crystal  space group  system  theory  remark  result
polar orthorhombic hafnium oxide  Pca21, no. 29  Ta_{Hf}–C_{O}, lowest-energy structure taken separately for each charge  r²SCAN  not checked against measurements  min eig(Pij), elastic dipole tensor, q = -3, EF − E_VBM = 0 (positive for expansion) 8.4 eV; second-largest principal value of the elastic dipole tensor Pij at q = -3 with the Fermi level at the valence band edge (positive sign for expansion) 12.0 eV; largest principal value of the elastic dipole tensor in charge state -3 with the Fermi level at the VBM (positive for lattice expansion) 24.6 eV
(110) face of bare molybdenum  -  ordered monolayer of C6H6O (R-OH → RO* + ½ H2, R = phenyl), packing density 4.09 molecules/nm², 2 per supercell  optB88-vdW on rev-vdW-DF2 geometries  not checked against measurements; a ring has leant over, and binds through its carbons  reaction energy per molecule relative to the uncoated surface and gas-phase molecules (negative = favorable) -2.11 eV
an extra Ta atom in amorphous InGaZnO4  -  Fermi level at mid-gap  PBEsol on r²SCAN geometries  not checked against measurements; a learned potential made the glass; the cell was lower at charge +4, which isn't counted  minimum-energy charge state q 5 e
amorphous Ga-Zn mixed oxide with a molar Ga-to-Zn ratio of 1:1  -  O atom (bonded to 2 Ga and 1 Zn; 3.32 Å from the defect) at an O vacancy holding two H (charge +2; as one H on metal and a hydroxyl; the missing O was bonded to 2 Ga and 1 Zn; nearest metals Ga at 1.9 Å, Ga at 1.9 Å, Ga at 3.5 Å, Zn at 3.8 Å and Ga at 3.8 Å)  HSE06 on r²SCAN geometries  such values missed their lab check; a learned potential made the glass; includes a lasting rearrangement of the glass; the sign means little, as η is near 1  nuclear quadrupole coupling constant C_Q of ¹⁷O -5.37 MHz
clean GaAs(110)  -  reaction Sb(CH3)3(g) → Sb(CH3)2* + CH3* (dissociative adsorption; Sb(CH3)2 goes to the As atom and CH3 to the Ga atom) at two bonded surface atoms (bare Ga and bare As), 1.35 nm² cell  transition-state theory on HSE06-D3(BJ)//r²SCAN+rVV10  r2SCAN+rVV10 missed its lab check on barriers; a higher saddle may lie on the way  log10 of the reaction rate per free site in s⁻¹ from the gas at 1 Torr and 400 °C -4.0; log10 of the reaction rate per free site in s⁻¹ from the gas at 1 Torr and 550 °C -3.1; log10 of the reaction rate per free site in s⁻¹ from the gas at 1 Torr and 700 °C -2.5; log10 k (s⁻¹) for barrier crossing from the adsorbed state, 400 °C -1.6; log10 k (s⁻¹) for barrier crossing from the adsorbed state, 550 °C 1.0; log10 k (s⁻¹) for barrier crossing from the adsorbed state, 700 °C 2.8
HfSiO4  I41/amd  Y on Hf's site next to a vacancy of O, charge +1, atom: Y with 7 O at 2.15 to 2.37 Å, part of the defect  PBEsol ΔSCF on r²SCAN geometries  such values missed their lab check, which had only other elements  ΔEB(Y 3d) relative to Y_Hf (q = -1) 1.01 eV
wurtzite Al0.67Sc0.33N(0001) film sandwiched between Ti-terminated TiN(111) electrodes under short-circuit conditions  -  8 cation planes thick, ordered alloy with zigzag chains of the rarer cation, rock-salt TiN strained to fit the film, abrupt single-domain model, polarized from bottom to top, with one added H atom in the layer of cation plane 4 from the bottom, one per 55 Å², neutral cell, planes counted from the interface that the polarization points away from  r²SCAN+rVV10  not checked against measurements; the electrode is strained by up to 5.6%  polar cation–anion off-centring along the film normal in cation layer 7 0.56 Å; polar cation–anion off-centring along the film normal in cation layer 8 0.60 Å
anatase TiO2  I41/amd  Mg on Ti's site next to Y on Ti's site, in its lowest form at each charge  HSE  the pair may not be bound; not checked against measurements  min eig(Pij), elastic dipole tensor, q = -3, EF − E_VBM = 0 (positive for expansion) 20.1 eV; second-largest principal value of the elastic dipole tensor Pij at q = -3 with the Fermi level at the valence band edge (positive sign for expansion) 32.8 eV; largest principal value of the elastic dipole tensor in charge state -3 with the Fermi level at the VBM (positive for lattice expansion) 34.5 eV
clean GaN(10-10) surface  -  ordered monolayer of the phosphonic acid C2H7O3P (R-PO(OH)2 → RPO3H* + H*, R = ethyl, H* on a surface anion), packing density 3.04 molecules/nm², 1 per supercell  rev-vdW-DF2  this kind of calculation missed its lab check; protons moved, so the layer isn't quite the equation's product  ML thickness (top atom of uncoated substrate to top atom of film, leaving out H) 4.2 Å
clean (111) surface of bixbyite Sc2O3  -  top Sc atom (originally bonded to 5 O) carrying 2 CF3COO (the surface has 2 H on its O atoms), A = 1.67 nm² per surface cell  r²SCAN+rVV10  a state may be metastable  Sc Bader charge 2.10 e; total net charge on the ligands (Bader) -1.65 e; distance the Sc atom is displaced outwards 0.14 Å; shortest surface bond of the Sc atom 1.92 Å; number of surface bonds retained by the Sc atom 4
polar o-HfO2 with 12.5% of the cations replaced by Ti  -  (111)-oriented film at +2% epitaxial strain, biaxial, one Hf28Ti4O64 special quasirandom structure, uniform switching through the Pbcm phase, oxygen ions passing through the cation planes  r²SCAN+rVV10  this method missed its lab check; real films switch at far lower fields  forward intrinsic coercive field (maximum-slope estimate from the switching path) 15.0 MV/cm; intrinsic switching field from the maximum slope of the energy path, backward 16.1 MV/cm
dangling bond of Si3≡Si• type near the Si(001)/SiO2 interface (model 3)  -  0.8 Å into the Si from interface 2, total charge 0, reaction: Si• + NH3 → Si-NH2 + H  HISS  one path at one site in one model; the bonds that change differ from those named; the released atom ends up bonded, not free; the products have a lower arrangement; not checked against measurements  FS energy referenced to the separated reactants, neutral dangling bond and gas-phase NH3 0.66 eV
bare h-La2O3(0001)  -  surface O atom (bonded to 3 La, and to Si of the adsorbate; 0.5 Å above the adsorbate-free surface's top heavy atom) beside reacted SiHMe3 (split into C3H9Si (on O) and H (on La)), coverage = 0.83/nm2  r²SCAN ΔSCF on r²SCAN+rVV10 geometries  its lab check passed, but had no case like this; the substrate's O line converged slowly; other products may be lower  initial-state part of BE(O 1s) − BE(substrate O 1s) 1.14 eV
the aqueous cleavage of the Ga-N bond of GaCl2(H2O)-NH2 (a cluster model of GaN) by HF  -  3 further explicit waters, etchant at 1 mol/L, a path on which the metal first binds the new group  ωB97M-V/SMD//B3LYP-D4  this method missed its lab check; the metal has fewer neighbors than in many solids, so may react far more easily than its film; the metal may hold too few waters; ωB97M-V's barriers on metals are below measured ones  in vacuo electronic energy contribution to the free energy of activation at 25 °C 12.5 kJ/mol; continuum solvation term of the activation Gibbs energy ΔG‡ at 25 °C 48.8 kJ/mol; zero-point energy contribution to the Gibbs free energy of activation at 25 °C -13.7 kJ/mol; thermal correction to ΔH‡ at 25 °C (ZPE not included) 1.9 kJ/mol; entropic barrier −TΔS‡ at 25 °C -7.7 kJ/mol
hydroxylated α-Al2O3(0001) slab bearing 15.3 bridging OH per square nanometer of surface  -  band of the bend of CH bonded to two C (mixed with the bend of CH bonded to two C and Hf; the 7th highest in wavenumber of 7 such; one mode per cell) at the reacting site after the step O-H* + Hf(MeCp)2Me(OMe) → O-Hf(MeCp)2(OMe)* + CH4, A_cell = 1.4 nm²  GGA-PBEsol  not checked against measurements; the product may have lower forms  infrared intensity per cell for polarization perpendicular to the surface 5.4 km/mol
MgCp2 adsorbed on bare monoclinic ZrO2(-111)  -  not dissociated, surface concentration 0.75E14 cm-2  r²SCAN+rVV10  partly dissociated, with a bond stretched by over 18%  largest C-C bond length change upon adsorption -0.019 Å
C-substituted t-phase ZrO2 (space group P42/nmc), 1.56% of anion sites C, 1.56% of O sites vacant for charge compensation  -  relaxed lattice, Zr32CO62 simulation cell  LDA  not checked against measurements  direction-averaged optical permittivity 5.76
clean Si(100)-p(2×2) with buckled dimers  -  Cl atom (bonded to Si of the surface) of reacted MoO2Cl2 (split into ClMoO2 (on Si) and Cl (on Si)), coverage = 0.85/nm2  r²SCAN ΔSCF on r²SCAN+rVV10 geometries  its lab check passed, but had no case like this; other products may be lower  BE(Cl 2p3/2) relative to E_vac of the surface prior to adsorption (single-line experimental calibration) 204.11 eV
ordered Hf0.5Zr0.5O2  Pc, no. 7  Rh_{Hf} center, total magnetic moment 2 μB for q = +1 and 1 μB for q = 0  DD-r²SCAN + one-dimensional multiphonon theory with HSE06 coupling  the host also self-traps holes; from an extrapolated curve; such values missed their lab check badly, and real capture can be far faster  direct multiphonon-emission cross section for valence-band hole capture at 300 K, q = 0 4.2e-15 cm²
the reactant complex of the gas-phase abstraction Ta(CH3)3Cl2 + H → Ta(CH2)(CH3)2Cl2 + H2  -  doublet  PW6B95-D3(BJ)//ωB97X-D3(BJ)  not checked against measurements  ΔH_298 with respect to the isolated reactants -1.2 kJ/mol
bare Cu(100)  -  Si atom (in SiH3; bonded to 3 H, and to 4 Cu of the surface; one of 2 alike) of reacted Si2H6 (split into 2 × SiH3 (on Cu)), coverage 0.99 per nm²  RPBE ΔSCF on r²SCAN+rVV10 geometries  its lab check passed, but had no case like this; other products may be lower  Si 2p3/2 BE (vs. EF, one-point calibration to experiment) 100.01 eV
clean Al(110) + 1.1 Cl/nm²  -  recoil ejection of AlCl from the surface, kick along the outward normal to the group fragment of 1 Al and 1 Cl as a whole, which has 7 Al-Al bonds to the surface and whose Al lies 2.15 Å below the highest atom, 0.90 nm² cell at 0 K  r²SCAN+rVV10 on r²SCAN geometries  the same calculation in r2SCAN missed its lab check on differences between elements' cohesive energies  frozen-atom removal energy (to take neutral fragment of 1 Al and 1 Cl far away with every atom frozen) 2.64 eV
α-quartz SiO2  P3221  Zr on Si's site next to interstitial H, net spin 1 μB at charge 0 and 0 μB at charge -1, in a metastable form at charge 0  r²SCAN  one charge is never the lowest (negative U); one vibration describes it poorly; such barriers missed their lab check, and real ones can be far lower  classical barrier for electron capture at charge state 0 (configuration-coordinate diagram) 0.09 eV; Marcus barrier for electron capture in charge state 0 0.12 eV; classical barrier to hole trapping by the defect in charge state -1, from configuration-coordinate curves 0.57 eV; Marcus barrier height for hole trapping at the defect with charge -1 0.06 eV
niobium disilicide  P6222, no. 180  Pd impurity, rich limits from the elemental reference phases or the onset of spontaneous vacancy formation, neglecting secondary compound phases  optB86b-vdW on r²SCAN geometries  not checked against measurements  Nb-rich equilibrium activation enthalpy of interstitial diffusion, with its most stable site as the zero of energy 3.62 eV; Si-rich equilibrium activation enthalpy of interstitial diffusion, with its most stable site as the zero of energy 3.58 eV